| crystal | symmetry | case | functional | remark | result |
|---|---|---|---|---|---|
| alpha-quartz SiO2 | P3221 | Mg on Si's site next to N on O's site, in its lowest form at each charge | HSE06 | the supercell may bias an open shell's anisotropy; depends on the cell's size; not checked against measurements | hydrostatic strain-induced shift in formation energy for charge state q = +1 at ΔV/V = -1.5%, with E_F at the valence band maximum -50 meV; hydrostatic strain-induced shift in formation energy for charge state q = +1 at ΔV/V = +1.5%, with E_F at the valence band maximum 61 meV; formation energy at -2% (001) biaxial strain relative to the unstrained crystal, charge state +1, Fermi level at the valence band maximum 10 meV; formation energy at +2% (001) biaxial strain relative to the unstrained crystal, charge state +1, Fermi level at the valence band maximum 52 meV; change in defect formation energy at -1% strain under uniaxial stress along [100] for charge state +1, most favorable orientation, Fermi level at the VBM -7 meV; change in defect formation energy at +1% strain under uniaxial stress along [100] for charge state +1, most favorable orientation, Fermi level at the VBM 4 meV |
| monoclinic hafnium oxide | P21/c, #14 | Ca-Cu pair (Ca_Hf–Cu_i), lowest-energy configuration for each charge state | HSE06 | the supercell may bias an open shell's anisotropy; not checked against measurements | ΔE^f (q = 0, hydrostatic, ΔV/V_0 = -1.5%) 235 meV; ΔE^f (q = 0, hydrostatic, ΔV/V_0 = +1.5%) -231 meV; strain-induced shift in formation energy under -2% in-plane biaxial strain on (001), charge state q = 0 506 meV; strain-induced shift in formation energy under +2% in-plane biaxial strain on (001), charge state q = 0 -465 meV; ΔE^f (q = 0, σ ∥ [100], ε = -1%) 127 meV; ΔE^f (q = 0, σ ∥ [100], ε = +1%) -130 meV |
| α-alumina | R-3c, #167 | Ga-N pair (GaAl–NO), lowest-energy configuration for each charge state | HSE06 | not checked against measurements | hydrostatic strain-induced shift in formation energy for charge state q = -1 at ΔV/V = -1.5%, with E_F at the valence band maximum 148 meV; hydrostatic strain-induced shift in formation energy for charge state q = -1 at ΔV/V = +1.5%, with E_F at the valence band maximum -145 meV; formation energy at -2% (001) biaxial strain relative to the unstrained crystal, charge state -1, Fermi level at the valence band maximum 289 meV; formation energy at +2% (001) biaxial strain relative to the unstrained crystal, charge state -1, Fermi level at the valence band maximum -486 meV; change in defect formation energy at -1% strain under uniaxial stress along [100] for charge state -1, most favorable orientation, Fermi level at the VBM 39 meV; change in defect formation energy at +1% strain under uniaxial stress along [100] for charge state -1, most favorable orientation, Fermi level at the VBM -96 meV |
| monoclinic zirconia | - | Ca-H pair (Ca_Zr–H_i), lowest-energy configuration for each charge state | HSE06 | the pair may not be bound; not checked against measurements | hydrostatic strain-induced shift in formation energy for charge state q = -3 at ΔV/V = -1.5%, with E_F at the valence band maximum 239 meV; hydrostatic strain-induced shift in formation energy for charge state q = -3 at ΔV/V = +1.5%, with E_F at the valence band maximum -187 meV; formation energy at +2% (001) biaxial strain relative to the unstrained crystal, charge state -3, Fermi level at the valence band maximum -516 meV; change in defect formation energy at -1% strain under uniaxial stress along [100], charge state -3, Fermi level at the VBM 173 meV; change in defect formation energy at +1% strain under uniaxial stress along [100], charge state -3, Fermi level at the VBM -172 meV |
| rutile tin dioxide | - | Tc dopant on a Sn site (TcSn), lowest-energy configuration for each charge state | HSE06 | the supercell may bias an open shell's anisotropy; not checked against measurements | hydrostatic strain-induced shift in formation energy for charge state q = +2 at ΔV/V = -1.5%, with E_F at the valence band maximum -107 meV; hydrostatic strain-induced shift in formation energy for charge state q = +2 at ΔV/V = +1.5%, with E_F at the valence band maximum 99 meV; formation energy at -2% (001) biaxial strain relative to the unstrained crystal, charge state +2, Fermi level at the valence band maximum -243 meV; formation energy at +2% (001) biaxial strain relative to the unstrained crystal, charge state +2, Fermi level at the valence band maximum 159 meV; change in defect formation energy at -1% strain under uniaxial stress along [100], charge state +2, Fermi level at the VBM -27 meV; change in defect formation energy at +1% strain under uniaxial stress along [100], charge state +2, Fermi level at the VBM 17 meV |
| rutile germanium dioxide | - | Al-Al pair (AlGe–AlGe), lowest-energy configuration for each charge state | HSE06 | the supercell may bias an open shell's anisotropy; not checked against measurements | hydrostatic strain-induced shift in formation energy for charge state q = -1 at ΔV/V = -1.5%, with E_F at the valence band maximum -2 meV; hydrostatic strain-induced shift in formation energy for charge state q = -1 at ΔV/V = +1.5%, with E_F at the valence band maximum -2 meV; formation energy at -2% (001) biaxial strain relative to the unstrained crystal, charge state -1, Fermi level at the valence band maximum 17 meV; formation energy at +2% (001) biaxial strain relative to the unstrained crystal, charge state -1, Fermi level at the valence band maximum -2 meV; change in defect formation energy at -1% strain under uniaxial stress along [100], charge state -1, Fermi level at the VBM 8 meV; change in defect formation energy at +1% strain under uniaxial stress along [100], charge state -1, Fermi level at the VBM 5 meV |
| beta-Ga2O3 | C2/m | Hf on Ga's site next to Zn on Ga's site, in its lowest form at each charge | HSE06 | not checked against measurements | ΔE^f (q = 0, hydrostatic, ΔV/V_0 = -1.5%) 200 meV; ΔE^f (q = 0, hydrostatic, ΔV/V_0 = +1.5%) -197 meV; strain-induced shift in formation energy under -2% in-plane biaxial strain on (001), charge state q = 0 349 meV; strain-induced shift in formation energy under +2% in-plane biaxial strain on (001), charge state q = 0 -366 meV; ΔE^f (q = 0, σ ∥ [100], ε = -1%) 42 meV; ΔE^f (q = 0, σ ∥ [100], ε = +1%) -41 meV |
| wurtzite aluminum nitride | P63mc, #186 | Be-Si pair (BeAl–SiAl), lowest-energy configuration for each charge state | HSE06 | not checked against measurements | hydrostatic strain-induced shift in formation energy for charge state q = +1 at ΔV/V = -1.5%, with E_F at the valence band maximum -102 meV; hydrostatic strain-induced shift in formation energy for charge state q = +1 at ΔV/V = +1.5%, with E_F at the valence band maximum 94 meV; formation energy at -2% (001) biaxial strain relative to the unstrained crystal, charge state +1, Fermi level at the valence band maximum -476 meV; formation energy at +2% (001) biaxial strain relative to the unstrained crystal, charge state +1, Fermi level at the valence band maximum 459 meV; change in defect formation energy at -1% strain under uniaxial stress along [100] for charge state +1, most favorable orientation, Fermi level at the VBM -88 meV; change in defect formation energy at +1% strain under uniaxial stress along [100] for charge state +1, most favorable orientation, Fermi level at the VBM 85 meV |